Simulation summary

Within r²SCAN-D4//PBE0-D3(BJ), the gas-phase reaction Zn(C2H5)(dmap) → ZnH(C2H5) + CH3N(CH3)CH2C(CH3)O (dmap: 1-dimethylamino-2-propoxide) (remark: the same calculation in ωB97M-V missed its lab check on main-group barriers; the saddle lies below the separated products) is found to have an activation enthalpy at 298 K (one step) of 129.2 kJ/mol. Within HSE, an Al self-interstitial (Al$_{i}$) in 2H-AlN (in its lowest form at each charge) (remark: not checked against measurements) is found to have a lowest principal value of the elastic dipole (positive if it expands the crystal) (charge +1, Fermi level at the valence band top) of 7.4 eV, a middle principal value of the elastic dipole (positive if it expands the crystal) (charge +1, Fermi level at the valence band top) of 16.0 eV and a highest principal value of the elastic dipole (positive if it expands the crystal) (charge +1, Fermi level at the valence band top) of 42.1 eV. Within rev-vdW-DF2, solid Sc(C5Me5)2(allyl) (molecular crystal, space group I-4, 4 formula units per primitive cell, hypothetical packing copied from the Lu analogue) is found to have a density of 1.160 g/cm³, a lattice constant a of 22.070 Å and a lattice constant c of 8.382 Å. An O atom (of a hydroxyl; neighbours Zn at 2.05 Å (which has 4 O), Zn at 2.09 Å (4 O), Zn at 2.13 Å (5 O); H at 0.968 Å; 0.97 Å from the defect) at interstitial H (charge +1; as a hydroxyl; nearest metals Zn at 2.3 Å, Zn at 2.4 Å, Zn at 2.5 Å, Zn at 2.6 Å and Zn at 2.7 Å) in amorphous indium-zinc oxide (1:3 In:Zn) (1 eV broadening, energy scale calibrated to ZnO's measured peak) was studied in r²SCAN with a full core hole (remark: not checked against measurements; a learned potential made the glass), where its peak cross-section of the O K-edge absorption (1st of 3 peaks) equals 1.19 Mb, its peak cross-section of the O K-edge absorption (2nd of 3 peaks) equals 1.11 Mb and its peak cross-section of the O K-edge absorption (3rd of 3 peaks) equals 0.48 Mb. Within RPBE//r²SCAN+rVV10, the reaction Cl* + H* → HCl(g) (recombinative desorption) at neighbouring atoms of two dimers in one row (Si-Cl and Si-H) on otherwise clean Si0.75Ge0.25(001)-2×1 (2.41 nm² cell) (remark: r2SCAN+rVV10 missed its lab check on barriers; no saddle was found; one random arrangement of the alloy) is found to have an activation barrier of 2.09 eV. Within binary-encounter-Bethe (BEB) theory on Hartree-Fock orbitals with an ωB97M-V threshold, gaseous ZrClI (name: chloroiodozirconium) (remark: not checked against measurements; its ionization threshold is unsure; Hartree-Fock's electronic state may differ from DFT's) is found to have an electron-impact ionization rate coefficient (Maxwellian electrons, kT = 2 eV) of 9e-16 m³/s, an electron-impact ionization rate coefficient (Maxwellian electrons, kT = 3 eV) of 5.6e-15 m³/s, an electron-impact ionization rate coefficient (Maxwellian electrons, kT = 5 eV) of 2.9e-14 m³/s and an electron-impact ionization rate coefficient (Maxwellian electrons, kT = 10 eV) of 1.2e-13 m³/s. Within HSE06 on r²SCAN geometries, an O atom (bonded to 1 Ga and 2 Zn; 3.81 Å from the defect) at interstitial H (charge +1; as a hydroxyl; nearest metals Ga at 2.4 Å, Zn at 2.6 Å, Zn at 2.7 Å, Zn at 2.8 Å and Ga at 3.2 Å) in amorphous In-Ga-Zn oxide (In:Ga:Zn = 1:3:6) (remark: such values missed their lab check; a learned potential made the glass) is found to have a quadrupole coupling C_Q of ¹⁷O of 2.59 MHz. Within ωB97M(2)//PBE0-D3(BJ), the gas-phase reaction Zr(NMe2)(OMe)3 → Zr(OMe)3 + NMe2 (remark: not checked against measurements) is found to have a bond dissociation enthalpy at 298 K of 354.2 kJ/mol. One Cl atom captured by the N monovacancy in hexagonal TaN (P$\bar{6}$2m, No. 189) (Cl next to 5 Ta and 4 N, including the vacancy's formation, Cl taken from HCl with release of H2, removed N referred to the pure element) was studied in PBEsol on rescaled r²SCAN geometries (remark: not checked against measurements), where its solution energy (without zero-point energy) equals 7.45 eV and its solution energy (with zero-point energy from r2SCAN) equals 7.48 eV. Within HSE, an Al atom (bonded to 3 O at 1.83 to 1.87 Å and 1 Hf at 3.09 Å; 1.5 Å from the defect's centre; 1.1 Å into the amorphous Al2O3 from the interface) at an O vacancy (charge -2; 0.5 Å into the amorphous Al2O3 from the interface) in a stack of amorphous HfO2 on amorphous Al2O3 (remark: one small model of the interface) is found to have an intrinsic-atomic-orbital (IAO) charge of Al (ground state) of 0.65 e. The reaction [C6H4N3]H* + HfCp(NMe2)3 → [C6H4N3]Hf(C5H5)(NMe2)2* + HNMe2 (HfCp(NMe2)3 = (cyclopentadienyl)tris(dimethylamido)hafnium) at a full inhibitor layer of benzotriazole (bound by benzotriazole → C6H5N3*; 2.0 per nm²) on W (110), bare (1.48 nm² cell, gas at 10 Pa) was studied in transition-state theory on r²SCAN+rVV10 (remark: not checked against measurements; a spectator ligand has slipped on or left its metal; from a constrained structure, not a true saddle; with estimated vibrations), where its Arrhenius activation energy of the reaction from the adsorbed state (250 °C) equals 0.98 eV, its log10 of the prefactor of the reaction from the adsorbed state in s⁻¹ (250 °C) equals 8.2, its log10 of the rate constant of the reaction from the adsorbed state in s⁻¹ (250 °C) equals -1.3 and its log10 of the reaction probability per collision (250 °C) equals -9.4. Within r²SCAN, diamond-structure Ge (Fd-3m) in which Si replaces 1.85% of the atoms (N_Si = 8.1×10²⁰ cm⁻³) (periodic array of neutral dopants, at the undoped r2SCAN lattice) (remark: not checked against measurements) is found to have a calculated change in the band gap from the dopants' lattice strain alone of 0.009 eV. Within ωB97M-V//ωB97X-D3(BJ), the gas-phase dissociative electron attachment e⁻ + Rh(CO)(PMe3) → Rh(PMe3)⁻ + CO (remark: not checked against measurements) is found to have a thermochemical threshold energy at 0 K of 1.65 eV. Within r²SCAN on r²SCAN+rVV10 geometries, intact adsorbed SiMe2(NMe2)2 on monoclinic ZrO$_{2}$($\bar{1}$11) hydroxylated to 4.5 bridged OH groups/nm² (coverage 0.75 per nm²) (remark: a bond of the surface opens) is found to have a shift of the vacuum level by the adsorbate (relative to the adsorbate-free surface) of -0.60 eV. the gas-phase reaction Ge2H6 + H2O → GeH2(GeH3)(OH) + H2 was studied in PBE0-D3(BJ), where its magnitude of the transition state's imaginary frequency equals 1388 cm-1, its O-H distance in the transition state (breaking bond) equals 1.166 Å, its Ge-H distance in the transition state (breaking bond) equals 1.913 Å, its H-H distance in the transition state (forming bond) equals 1.073 Å and its Ge-O distance in the transition state (forming bond) equals 2.051 Å. cyclo[CH2CH2CH2CH2CH2CH] adsorbed on Ir(211) was studied in r²SCAN+rVV10//rev-vdW-DF2 (remark: the same calculation in rev-vdW-DF2 missed its lab check), where its formation energy (against CH4(g) and H2(g)) equals 3.40 eV. Within r²SCAN, an O atom (bonded to 2 In and 1 Ga; 2.80 Å from the defect) at an O vacancy holding two H (charge 0; as two H on metals; the missing O was bonded to 1 In and 2 Ga; nearest metals Ga at 1.8 Å, In at 2.2 Å, Ga at 2.5 Å, Ga at 2.9 Å and Ga at 3.5 Å) in amorphous indium-gallium oxide (3:1 In:Ga) (remark: not checked against measurements; a learned potential made the glass; with the core hole its sign may differ) is found to have an initial-state O 1s binding-energy shift (relative to its element's mean in the defect-free film) of 0.05 eV and an initial-state O 1s binding-energy shift (relative to the same atom without the defect) of 0.29 eV. Within HSE06 on r²SCAN geometries, an O atom (of a hydroxyl; neighbours Zn at 2.04 Å (which has 4 O), In at 2.17 Å (6 O), In at 2.24 Å (5 O); H at 0.979 Å; 0.98 Å from the defect) at interstitial H (charge +1; as a hydroxyl; nearest metals Zn at 2.5 Å, In at 2.5 Å, In at 2.7 Å, In at 2.7 Å and In at 2.8 Å) in amorphous indium-zinc oxide (1:2 In:Zn) (remark: such values missed their lab check; a learned potential made the glass) is found to have a quadrupole coupling C_Q of ¹⁷O of -5.79 MHz and a field-gradient asymmetry η of 0.39. the reaction CH3CH(CH3)NCHCHNC(CH2)CH3* → CH3CH(CH3)NCHCHN* + CH3CCH2* on Ni/Si-terminated NiSi(111) was studied in optB88-vdW//rev-vdW-DF2 (remark: not checked against measurements), where its reaction energy (each species adsorbed separately) equals -0.38 eV. Within r²SCAN on HSE06 geometries, W at an interstitial site (W$_{i}$) in monoclinic HfO$_{2}$ (P2$_{1}$/c, No. 14) (charge +1, spin 1/2, about C1 symmetry, nucleus: Hf with 7 O at 2.04 to 2.26 Å, 4.94 Å from the atom with the most spin) is found to have a net spin on the atom (in its Voronoi cell) of 0.007 electrons. Within transition-state theory on ωB97M-V//PBE0-D3(BJ), the gas-phase reaction BiH2(NCO) → BiH + HNCO (remark: not checked against measurements; the products need a change of spin) is found to have a log10 of the high-pressure rate constant in s⁻¹ (200 °C) of -4.3, a log10 of the high-pressure rate constant in s⁻¹ (300 °C) of -1.2 and a log10 of the high-pressure rate constant in s⁻¹ (400 °C) of 1.0. polar orthorhombic ZrO$_{2}$ (space group 29) with a cation-site Ce fraction of 6.25% ((111) film at 0% biaxial strain, one quasi-random Zr30Ce2O64 cell) was studied in r²SCAN+rVV10, where its mean Born effective charge of Ce equals 5.54 e, its mean Born effective charge of Zr equals 5.41 e and its mean Born effective charge of O equals -2.71 e. A complex of a Ge substitutional on Si and an O self-interstitial (Ge$_{Si}$–O$_{i}$) in quartz (SiO$_{2}$) (P3$_{2}$21, No. 154) (charge +2, spin 1, about C1 symmetry, nucleus: O with 2 Si at 1.57 to 1.65 Å, 3.32 Å from the atom with the most spin) was studied in HSE, where its principal ¹⁷O hyperfine value (smallest in size) equals -2.39 MHz, its principal ¹⁷O hyperfine value (middle in size) equals -2.63 MHz, its principal ¹⁷O hyperfine value (largest in size) equals -7.17 MHz and its core-polarization part of the isotropic ¹⁷O hyperfine coupling equals 1.02 MHz. gaseous PtCl2(CO)2 (10 Pa in 100 Pa of N2) was studied in unimolecular rate theory on ωB97M-V//PBE0-D3(BJ) (remark: this method missed its lab check on main-group rates), where its log10 of an upper bound on the total one-step unimolecular decomposition rate in s⁻¹ (100 °C) equals -5.8, its log10 of an upper bound on the total one-step unimolecular decomposition rate in s⁻¹ (200 °C) equals -1.7, its log10 of an upper bound on the total one-step unimolecular decomposition rate in s⁻¹ (300 °C) equals 0.8, its log10 of an upper bound on the total one-step unimolecular decomposition rate in s⁻¹ (400 °C) equals 2.4 and its temperature at which an upper bound on the total one-step unimolecular decomposition rate reaches 0.01 s⁻¹ equals 190 °C. the CH$_{3}$C(CH$_{3}$)N* + O* → CH$_{3}$C(CH$_{2}$)N* + OH* step on the (110) surface of Mo was studied in harmonic transition-state theory on optB88-vdW//rev-vdW-DF2 (remark: the same calculation in rev-vdW-DF2 missed its lab check on barriers), where its log10 of the forward rate constant in s⁻¹ (200 °C, per site at unit coverages) equals -0.8, its log10 of the forward rate constant in s⁻¹ (300 °C, per site at unit coverages) equals 1.5, its log10 of the forward rate constant in s⁻¹ (400 °C, per site at unit coverages) equals 3.2 and its log10 of the backward rate constant in s⁻¹ (300 °C, per site at unit coverages) equals 6.7. Within PBE0-D3(BJ) on r²SCAN+rVV10 geometries, the reaction Ti-O + NH3 → Ti-NH2 + H-O of one molecule with one Ti-O bond in vitreous TiO$_{2}$ (at one 1.79 Å bond picked for a low product, with the attacked Ti bonded to 5 O, and the leaving O to 2 Ti at an angle of 138° to the bond) (remark: a learned potential made the glass; the attacked bond doesn't fully break) is found to have a calculated gap of the cell at Γ (at the transition state) of 4.70 eV and a calculated gap of the cell at Γ (in the product) of 4.95 eV. Within rev-vdW-DF2//r²SCAN+rVV10, the reaction RuO4 → RuO3* + O* at a full inhibitor layer of hexanethiol (bound by HexSH → C6H13S* + ½ H2; 5.7 per nm²), less one molecule per cell, on Ru (0001), bare (1.57 nm² cell) (remark: not checked against measurements) is found to have a reaction energy (from the separated reactants to the adsorbed products) of -3.89 eV. An O atom (neighbours In at 2.19 Å (which has 6 O), In at 2.19 Å (5 O), In at 2.23 Å (5 O), In at 2.50 Å (6 O), In at 2.54 Å (5 O); 2.64 Å from the defect) at interstitial H (charge -1; as H on metal; nearest metals In at 1.7 Å, In at 2.0 Å, Ga at 2.6 Å, Ga at 2.7 Å and Ga at 3.5 Å) in In-Ga-Zn oxide (amorphous, 3:2:1 metal atomic ratio) was studied in LAK on r²SCAN geometries (remark: such values missed their lab check; a learned potential made the glass; usually not the lowest form at this charge), where its quadrupole coupling C_Q of ¹⁷O equals 2.74 MHz and its field-gradient asymmetry η equals 0.15. the dissociation of adsorbed Al(CH$_{3}$)$_{2}$Cl$_{2}$ into adsorbed Al(CH$_{3}$)$_{2}$Cl and Cl on the Al/Co-terminated CoAl(110) surface was studied in harmonic transition-state theory on optB88-vdW//rev-vdW-DF2 (remark: the same calculation in rev-vdW-DF2 missed its lab check on barriers; a bond is so stretched that an adsorbate may be little more than its pieces; a pose with a barely broken bond is lower), where its log10 of the forward rate constant in s⁻¹ (200 °C) equals 10.9, its log10 of the forward rate constant in s⁻¹ (300 °C) equals 11.3 and its log10 of the forward rate constant in s⁻¹ (400 °C) equals 11.5. Within r²SCAN-D4//ωB97X-D3(BJ), the gas-phase dissociation SbH2(NEtMe) → SbH(NEtMe) + H (remark: not checked against measurements) is found to have a bond dissociation energy at 0 K of 2.53 eV. Within HSE06 on r²SCAN geometries, a Ga atom (neighbours O at 1.88, 1.92, 1.92, 1.99 and 2.00 Å; nearest metal Ga at 2.72 Å; 3.74 Å from the defect) at an O vacancy (charge +1; the missing O was bonded to 2 Ga and 1 Zn; nearest metals Ga at 1.9 Å, Ga at 2.0 Å, Zn at 2.5 Å, Ga at 3.0 Å and Ga at 3.2 Å) in amorphous gallium-zinc oxide (5:1 Ga:Zn) (remark: not checked against measurements; a learned potential made the glass; this method's Ga and In couplings were 30 to 70% too small in two measured radicals; the isotropic part lacks core polarization; this form is never the stable one in HSE06) is found to have an isotropic ⁶⁹Ga hyperfine coupling of 30.0 MHz, a principal ⁶⁹Ga hyperfine value (smallest in size) of 28.8 MHz, a principal ⁶⁹Ga hyperfine value (middle in size) of 29.1 MHz and a principal ⁶⁹Ga hyperfine value (largest in size) of 32.0 MHz. Within a collision-limit estimate on ωB97M(2)//PBE0-D3(BJ), the gas-phase reaction Si(NSi2H6)(OMe)3 → Si(OMe)3 + NSi2H6 (NSi2H6: disilylamido) (remark: not checked against measurements) is found to have a log10 of an upper bound on the high-pressure rate constant in s⁻¹ (200 °C) of -37.2, a log10 of an upper bound on the high-pressure rate constant in s⁻¹ (300 °C) of -27.2 and a log10 of an upper bound on the high-pressure rate constant in s⁻¹ (400 °C) of -20.1.